Relaxed structures from a DFT study of Nb on Si's site at the 90° Shockley partial in Si (Fd-3m)

They can include metastable forms and reference structures, such as a clean host or a free molecule. Learned potentials proposed many of the starting structures, and made any amorphous part.

The defect in the dipole's cell (NbSi575, net moment 1 μB), relaxed in r2SCAN:
576
Lattice="18.8433 -18.9121 -0.0004 21.0148 18.9121 -0.0003 0 0 15.3992" pbc="T T T"
Si 16.457 -12.988 0.047
Si 23.085 -12.991 0.045
Si 18.672 -12.205 0.04
Si 25.257 -12.158 0.038
Si 11.944 -9.828 0.033
Si 18.635 -9.847 -0.001
Si 14.18 -9.034 0
Si 9.704 -5.785 0.048
Si 30.76 5.839 0.042
Si 32.978 6.695 0.047
Si 26.264 9.046 0.004
Si 21.788 9.85 -0.001
Si 28.498 9.858 0.034
Si 15.161 12.181 0.027
Si 21.752 12.211 0.037
Si 17.336 13.009 0.036
Si 23.968 12.995 0.049
Si 21.007 -16.151 0.1
Si 16.556 -15.348 0.087
Si 7.474 -6.655 0.052
Si 9.692 -3.37 0.069
Si 31.724 -2.779 0.071
Si 5.062 -2.749 0.108
Si 35.359 2.764 0.097
Si 8.648 2.897 0.129
Si 30.803 3.449 0.057
Si 4.34 3.568 0.102
Si 17.229 15.362 0.086
Si 23.866 15.356 0.09
Si 19.409 16.165 0.095
Si 37.932 -0.389 0.186
Si 2.476 0.402 0.19
Si 35.67 0.405 0.235
Si 31.219 -0.451 0.256
Si 4.733 -0.393 0.26
Si 9.088 0.619 0.534
Si 11.358 0.63 1.426
Nb 27.068 -1.096 1.586
Si 15.741 -0.394 1.694
Si 24.582 0.42 1.723
Si 26.396 -5.974 1.841
Si 26.421 -3.641 1.823
Si 13.146 -3.47 1.826
Si 19.878 -3.548 1.837
Si 28.753 -2.891 1.819
Si 15.446 -2.739 1.822
Si 22.107 -2.747 1.834
Si 22.356 -0.401 1.796
Si 18.002 0.398 1.759
Si 18.29 2.747 1.819
Si 25.009 2.747 1.829
Si 11.778 2.911 1.785
Si 27.34 3.439 1.812
Si 13.993 3.596 1.804
Si 20.528 3.55 1.834
Si 14.056 5.934 1.843
Si 15.295 -9.836 1.931
Si 21.949 -9.844 1.92
Si 28.523 -9.796 1.864
Si 17.526 -9.056 1.92
Si 24.149 -9.041 1.912
Si 30.737 -6.791 1.858
Si 17.554 -6.694 1.88
Si 24.165 -6.694 1.874
Si 13.084 -5.85 1.881
Si 19.785 -5.906 1.872
Si 32.897 -5.939 1.939
Si 27.36 5.831 1.876
Si 20.637 5.91 1.87
Si 16.261 6.708 1.866
Si 22.872 6.696 1.88
Si 9.688 6.799 1.86
Si 16.28 9.054 1.902
Si 22.902 9.06 1.918
Si 11.907 9.806 1.863
Si 25.136 9.84 1.931
Si 18.477 9.857 1.915
Si 17.695 -16.14 2.019
Si 19.892 -15.349 2.017
Si 13.096 -13.009 1.981
Si 19.788 -12.993 1.971
Si 15.322 -12.207 1.967
Si 21.987 -12.199 1.965
Si 10.818 -9.02 1.959
Si 10.826 -6.616 1.962
Si 6.317 -5.886 1.982
Si 32.81 -3.595 1.984
Si 6.241 -3.514 2.02
Si 34.957 -2.747 2.011
Si 8.462 -2.648 2.03
Si 31.963 2.684 2.019
Si 5.439 2.768 2.037
Si 34.186 3.531 2.015
Si 7.568 3.66 2.041
Si 7.509 5.992 1.969
Si 29.609 6.633 1.956
Si 29.613 9.036 1.96
Si 18.436 12.213 1.955
Si 25.107 12.213 1.967
Si 20.635 13.004 1.966
Si 20.526 15.36 2.01
Si 22.725 16.15 2.022
Si 1.403 -0.401 2.108
Si 34.507 -0.411 2.139
Si 39.008 0.41 2.1
Si 5.802 0.421 2.209
Si 32.172 0.314 2.256
Si 8.083 -0.311 2.393
Si 12.373 -0.302 3.421
Si 27.946 0.37 3.496
Si 14.667 0.407 3.595
Si 25.42 -2.73 3.738
Si 12.022 -2.644 3.743
Si 19.058 -0.398 3.701
Si 25.646 -0.327 3.704
Si 21.304 0.414 3.72
Si 15.001 2.75 3.721
Si 17.223 3.542 3.747
Si 10.776 3.759 3.736
Si 18.639 -9.842 3.849
Si 25.225 -9.831 3.842
Si 27.422 -9.061 3.795
Si 20.855 -9.048 3.84
Si 14.195 -6.665 3.811
Si 20.884 -6.689 3.8
Si 27.434 -6.742 3.792
Si 29.656 -6.09 3.79
Si 16.449 -5.901 3.799
Si 23.102 -5.885 3.794
Si 29.637 -3.796 3.774
Si 16.543 -3.539 3.756
Si 23.193 -3.525 3.751
Si 18.801 -2.751 3.759
Si 28.397 2.677 3.781
Si 21.617 2.762 3.755
Si 23.886 3.547 3.755
Si 17.327 5.899 3.785
Si 23.982 5.909 3.801
Si 10.783 6.064 3.773
Si 13.003 6.74 3.772
Si 19.543 6.701 3.798
Si 26.242 6.66 3.808
Si 26.262 9.046 3.85
Si 13.004 9.06 3.791
Si 19.572 9.06 3.835
Si 21.788 9.849 3.847
Si 15.194 9.854 3.825
Si 21.007 -16.154 3.949
Si 16.554 -15.35 3.937
Si 16.457 -12.989 3.897
Si 23.083 -12.995 3.896
Si 18.673 -12.202 3.89
Si 25.256 -12.164 3.889
Si 11.932 -9.843 3.883
Si 14.17 -9.045 3.851
Si 7.474 -6.654 3.902
Si 9.704 -5.785 3.898
Si 9.693 -3.369 3.919
Si 35.356 2.761 3.946
Si 30.731 3.396 3.913
Si 30.722 5.807 3.897
Si 32.952 6.672 3.9
Si 28.497 9.859 3.883
Si 15.154 12.194 3.86
Si 21.752 12.21 3.885
Si 17.333 13.01 3.881
Si 23.968 12.995 3.897
Si 17.223 15.363 3.927
Si 23.866 15.355 3.938
Si 19.403 16.164 3.937
Si 31.75 -2.873 3.952
Si 5.063 -2.749 3.957
Si 37.898 -0.393 4.008
Si 2.476 0.4 4.038
Si 35.617 0.394 4.043
Si 8.65 2.898 3.978
Si 4.34 3.565 3.951
Si 4.734 -0.393 4.109
Si 31.245 -0.596 4.307
Si 9.09 0.619 4.384
Si 29.001 -0.611 5.284
Si 11.36 0.63 5.276
Si 15.735 -0.394 5.549
Si 22.355 -0.388 5.649
Si 17.993 0.4 5.62
Si 24.589 0.425 5.638
Si 11.779 2.912 5.635
Si 28.524 -9.802 5.718
Si 30.746 -6.806 5.725
Si 17.557 -6.693 5.728
Si 24.161 -6.697 5.723
Si 13.082 -5.852 5.731
Si 19.789 -5.903 5.722
Si 26.362 -5.924 5.697
Si 26.429 -3.584 5.666
Si 13.144 -3.471 5.677
Si 19.893 -3.546 5.684
Si 28.637 -2.898 5.651
Si 15.443 -2.74 5.675
Si 22.128 -2.739 5.682
Si 18.289 2.748 5.67
Si 24.974 2.764 5.688
Si 27.277 3.498 5.705
Si 13.995 3.597 5.655
Si 20.528 3.552 5.684
Si 14.057 5.935 5.693
Si 20.636 5.911 5.72
Si 27.339 5.873 5.748
Si 16.261 6.71 5.712
Si 22.871 6.699 5.73
Si 9.688 6.795 5.711
Si 16.279 9.057 5.746
Si 11.91 9.795 5.721
Si 13.092 -13.014 5.828
Si 19.787 -12.995 5.82
Si 15.319 -12.208 5.815
Si 21.984 -12.201 5.814
Si 15.294 -9.837 5.779
Si 21.946 -9.847 5.77
Si 17.526 -9.055 5.769
Si 10.815 -9.021 5.81
Si 24.141 -9.041 5.76
Si 10.825 -6.617 5.812
Si 32.914 -5.973 5.804
Si 6.317 -5.886 5.832
Si 7.51 5.989 5.819
Si 29.599 6.635 5.812
Si 29.61 9.038 5.811
Si 22.901 9.062 5.768
Si 25.135 9.84 5.78
Si 18.478 9.857 5.763
Si 18.435 12.212 5.801
Si 25.107 12.213 5.816
Si 20.635 13.003 5.814
Si 17.693 -16.143 5.866
Si 19.891 -15.352 5.865
Si 32.843 -3.641 5.862
Si 6.241 -3.514 5.869
Si 34.975 -2.754 5.866
Si 8.463 -2.648 5.88
Si 1.391 -0.404 5.946
Si 38.988 0.405 5.929
Si 31.957 2.666 5.864
Si 5.44 2.767 5.886
Si 34.179 3.526 5.86
Si 7.568 3.658 5.891
Si 20.524 15.36 5.855
Si 22.724 16.148 5.868
Si 34.585 -0.409 6.016
Si 5.805 0.42 6.056
Si 8.085 -0.311 6.242
Si 32.295 0.316 6.168
Si 12.37 -0.302 7.274
Si 28.05 0.312 7.303
Si 14.663 0.408 7.449
Si 25.757 -0.4 7.47
Si 27.423 -9.049 7.642
Si 27.425 -6.729 7.623
Si 29.644 -6.051 7.625
Si 16.451 -5.901 7.648
Si 23.096 -5.889 7.643
Si 29.648 -3.746 7.593
Si 16.548 -3.538 7.604
Si 23.198 -3.533 7.607
Si 18.808 -2.75 7.606
Si 25.417 -2.74 7.581
Si 12.021 -2.644 7.594
Si 19.063 -0.397 7.556
Si 21.309 0.415 7.579
Si 28.405 2.656 7.609
Si 15.002 2.751 7.572
Si 21.608 2.764 7.612
Si 17.225 3.545 7.599
Si 23.871 3.553 7.62
Si 10.775 3.757 7.586
Si 17.327 5.903 7.636
Si 10.782 6.062 7.625
Si 13.003 6.734 7.626
Si 13.007 9.052 7.647
Si 16.458 -12.988 7.745
Si 23.085 -12.993 7.744
Si 18.673 -12.202 7.739
Si 25.257 -12.16 7.737
Si 11.931 -9.845 7.732
Si 18.639 -9.842 7.698
Si 25.227 -9.826 7.689
Si 14.17 -9.046 7.7
Si 20.853 -9.05 7.69
Si 14.197 -6.665 7.66
Si 20.883 -6.691 7.651
Si 9.703 -5.785 7.749
Si 30.722 5.8 7.745
Si 23.974 5.915 7.656
Si 19.545 6.7 7.651
Si 26.228 6.682 7.676
Si 32.953 6.668 7.748
Si 19.573 9.059 7.685
Si 26.256 9.06 7.709
Si 15.201 9.837 7.68
Si 21.789 9.848 7.699
Si 28.495 9.861 7.735
Si 15.169 12.17 7.721
Si 21.752 12.209 7.734
Si 17.341 13.004 7.734
Si 23.97 12.99 7.748
Si 21.008 -16.153 7.796
Si 16.557 -15.348 7.784
Si 7.473 -6.653 7.753
Si 9.691 -3.369 7.769
Si 31.775 -2.882 7.806
Si 5.062 -2.75 7.805
Si 35.36 2.761 7.793
Si 8.648 2.897 7.829
Si 30.735 3.385 7.761
Si 4.341 3.566 7.799
Si 17.237 15.357 7.782
Si 23.866 15.352 7.787
Si 19.414 16.162 7.789
Si 37.934 -0.392 7.868
Si 2.475 0.4 7.875
Si 35.673 0.402 7.915
Si 4.732 -0.394 7.952
Si 31.323 -0.603 8.188
Si 9.086 0.618 8.235
Si 11.355 0.629 9.128
Si 29.071 -0.618 9.156
Si 15.737 -0.394 9.401
Si 24.688 0.407 9.415
Si 26.371 -5.925 9.544
Si 26.438 -3.588 9.505
Si 13.146 -3.471 9.526
Si 19.897 -3.54 9.534
Si 28.652 -2.9 9.497
Si 15.447 -2.74 9.524
Si 22.132 -2.735 9.527
Si 22.421 -0.387 9.477
Si 17.996 0.4 9.472
Si 18.289 2.749 9.524
Si 24.987 2.752 9.533
Si 11.778 2.91 9.486
Si 27.289 3.48 9.547
Si 13.993 3.594 9.506
Si 20.53 3.551 9.545
Si 14.058 5.932 9.545
Si 15.297 -9.835 9.629
Si 21.949 -9.844 9.619
Si 28.521 -9.795 9.565
Si 17.528 -9.052 9.618
Si 24.144 -9.038 9.609
Si 30.738 -6.786 9.56
Si 17.559 -6.69 9.578
Si 24.166 -6.695 9.57
Si 13.084 -5.851 9.58
Si 19.791 -5.899 9.571
Si 20.636 5.911 9.576
Si 27.347 5.859 9.592
Si 16.262 6.708 9.567
Si 22.872 6.697 9.59
Si 9.687 6.8 9.561
Si 16.282 9.053 9.604
Si 22.901 9.061 9.623
Si 11.905 9.81 9.564
Si 25.136 9.836 9.645
Si 18.48 9.854 9.615
Si 17.701 -16.14 9.713
Si 19.897 -15.348 9.713
Si 13.097 -13.011 9.677
Si 19.79 -12.992 9.668
Si 15.324 -12.205 9.664
Si 21.987 -12.198 9.662
Si 10.816 -9.021 9.659
Si 10.826 -6.617 9.661
Si 32.919 -5.982 9.651
Si 6.315 -5.886 9.684
Si 32.862 -3.654 9.712
Si 6.239 -3.514 9.72
Si 34.988 -2.757 9.717
Si 8.46 -2.648 9.73
Si 31.97 2.664 9.714
Si 5.437 2.768 9.736
Si 34.189 3.53 9.707
Si 7.566 3.66 9.74
Si 7.509 5.991 9.668
Si 29.603 6.633 9.66
Si 29.612 9.037 9.66
Si 18.441 12.208 9.653
Si 25.106 12.21 9.674
Si 20.639 13.002 9.665
Si 20.53 15.357 9.707
Si 22.728 16.149 9.719
Si 1.414 -0.401 9.795
Si 39.026 0.412 9.779
Si 34.627 -0.407 9.87
Si 5.796 0.42 9.906
Si 32.349 0.322 10.038
Si 8.078 -0.311 10.092
Si 12.368 -0.303 11.123
Si 28.102 0.311 11.182
Si 25.802 -0.407 11.291
Si 14.662 0.407 11.298
Si 29.652 -3.742 11.449
Si 25.427 -2.742 11.42
Si 12.021 -2.645 11.442
Si 19.085 -0.399 11.398
Si 21.347 0.406 11.409
Si 15 2.749 11.423
Si 10.774 3.759 11.435
Si 18.643 -9.838 11.547
Si 25.228 -9.826 11.538
Si 14.173 -9.043 11.549
Si 20.857 -9.047 11.538
Si 27.422 -9.046 11.493
Si 14.198 -6.663 11.509
Si 20.886 -6.689 11.499
Si 27.427 -6.724 11.474
Si 29.646 -6.047 11.474
Si 16.453 -5.899 11.498
Si 23.1 -5.886 11.489
Si 16.551 -3.537 11.454
Si 23.205 -3.53 11.451
Si 18.813 -2.749 11.455
Si 28.424 2.653 11.459
Si 21.627 2.757 11.465
Si 17.222 3.543 11.45
Si 23.897 3.539 11.475
Si 17.326 5.9 11.488
Si 23.986 5.903 11.51
Si 10.782 6.064 11.472
Si 26.251 6.639 11.543
Si 13.001 6.74 11.472
Si 19.542 6.701 11.503
Si 13.004 9.06 11.49
Si 19.572 9.06 11.538
Si 15.198 9.844 11.533
Si 21.007 -16.152 11.649
Si 16.569 -15.341 11.631
Si 16.465 -12.982 11.593
Si 23.084 -12.993 11.594
Si 18.679 -12.198 11.587
Si 25.257 -12.159 11.587
Si 11.934 -9.842 11.581
Si 7.473 -6.655 11.602
Si 9.703 -5.786 11.598
Si 9.691 -3.37 11.618
Si 31.788 -2.889 11.643
Si 35.377 2.769 11.638
Si 30.75 3.393 11.607
Si 30.729 5.805 11.593
Si 32.959 6.673 11.597
Si 26.266 9.032 11.566
Si 21.788 9.851 11.551
Si 28.497 9.858 11.585
Si 15.166 12.179 11.578
Si 21.752 12.211 11.588
Si 17.343 13.002 11.583
Si 23.968 12.997 11.6
Si 17.24 15.353 11.634
Si 23.865 15.357 11.64
Si 19.417 16.161 11.64
Si 5.061 -2.748 11.658
Si 37.97 -0.39 11.71
Si 2.473 0.401 11.737
Si 35.73 0.415 11.749
Si 8.647 2.898 11.678
Si 4.34 3.566 11.65
Si 4.731 -0.393 11.809
Si 31.365 -0.609 12.019
Si 9.084 0.619 12.083
Si 29.153 -0.589 13.044
Si 11.354 0.63 12.976
Si 15.742 -0.395 13.245
Si 24.692 0.417 13.202
Si 28.651 -2.867 13.342
Si 22.427 -0.395 13.33
Si 18.004 0.398 13.311
Si 11.776 2.911 13.334
Si 28.525 -9.798 13.411
Si 30.743 -6.787 13.405
Si 17.562 -6.687 13.427
Si 24.166 -6.692 13.418
Si 13.084 -5.851 13.43
Si 19.794 -5.9 13.42
Si 26.368 -5.907 13.39
Si 26.437 -3.562 13.357
Si 13.145 -3.471 13.375
Si 19.902 -3.541 13.384
Si 15.446 -2.74 13.371
Si 22.142 -2.744 13.379
Si 18.291 2.747 13.37
Si 25.023 2.748 13.398
Si 20.531 3.549 13.387
Si 13.991 3.597 13.354
Si 14.055 5.935 13.393
Si 20.637 5.909 13.422
Si 16.26 6.709 13.416
Si 22.872 6.696 13.434
Si 9.688 6.798 13.409
Si 11.908 9.809 13.413
Si 13.11 -12.997 13.525
Si 19.788 -12.993 13.52
Si 15.333 -12.197 13.513
Si 21.986 -12.199 13.513
Si 15.302 -9.828 13.478
Si 21.949 -9.844 13.468
Si 10.818 -9.021 13.508
Si 17.532 -9.049 13.467
Si 24.145 -9.036 13.457
Si 10.826 -6.617 13.51
Si 32.914 -5.962 13.508
Si 6.317 -5.886 13.533
Si 27.358 3.387 13.455
Si 27.372 5.799 13.469
Si 7.51 5.992 13.518
Si 29.611 6.631 13.512
Si 29.613 9.035 13.508
Si 16.28 9.054 13.454
Si 22.902 9.06 13.47
Si 25.136 9.84 13.485
Si 18.477 9.857 13.467
Si 18.437 12.211 13.507
Si 25.107 12.213 13.518
Si 20.636 13.005 13.518
Si 17.696 -16.14 13.568
Si 19.893 -15.349 13.566
Si 32.84 -3.627 13.576
Si 6.24 -3.514 13.57
Si 34.982 -2.757 13.563
Si 8.461 -2.648 13.58
Si 39.008 0.41 13.65
Si 32 2.689 13.55
Si 5.438 2.769 13.586
Si 34.208 3.547 13.551
Si 7.567 3.661 13.591
Si 20.527 15.361 13.562
Si 22.726 16.152 13.573
Si 1.403 -0.4 13.658
Si 34.69 -0.4 13.685
Si 5.8 0.421 13.758
Si 32.456 0.357 13.818
Si 8.081 -0.311 13.942
Si 12.371 -0.303 14.97
Si 25.626 -0.423 15.135
Si 14.665 0.407 15.143
Si 19.081 -0.398 15.24
Si 27.426 -9.051 15.339
Si 27.442 -6.728 15.299
Si 29.657 -6.049 15.32
Si 16.455 -5.896 15.347
Si 23.085 -5.915 15.343
Si 29.639 -3.746 15.279
Si 23.163 -3.57 15.323
Si 16.55 -3.535 15.302
Si 25.367 -2.784 15.28
Si 18.81 -2.748 15.301
Si 12.022 -2.644 15.292
Si 28.867 0.12 15.343
Si 21.338 0.41 15.252
Si 15 2.75 15.27
Si 21.623 2.76 15.308
Si 17.223 3.542 15.297
Si 23.89 3.54 15.316
Si 10.774 3.759 15.285
Si 17.327 5.9 15.336
Si 10.782 6.064 15.323
Si 13.001 6.739 15.322
Si 19.543 6.7 15.349
Si 13.004 9.059 15.339
Si 25.229 -9.823 15.386
Si 20.849 -9.059 15.389
Si 14.202 -6.657 15.359
Si 20.872 -6.705 15.352
Si 28.588 2.543 15.354
Si 23.985 5.905 15.351
Si 26.243 6.66 15.368
Si 19.572 9.06 15.386
Si 15.197 9.845 15.383
